- OSG (SiCOH) with one methyl group per three Si atoms (modeled as Si$_{30}$C$_{10}$O$_{55}$H$_{30}$), reaction Si-O + H2S → Si-SH + H-O of one molecule with one Si-O bond, minimum from a search over such bonds: rev-vdW-DF2 on r2SCAN+rVV10 geometries (remark: the same calculation in r2SCAN+rVV10 missed its lab check on reaction energies; the glass is a bond-switching model) reaction energy (from the free gas and the empty glass, negative if favourable) -0.05 eV
- reaction Ti(N(CH3)2)2Cl2* → Ti(CH3NCH2)(N(CH3)2)Cl2* + H* on Si/Ti-terminated C54-TiSi2(131) (axes a < b < c): RPBE//rev-vdW-DF2 (remark: this method puts whole depositions too far uphill) reaction energy (each species adsorbed separately) 0.04 eV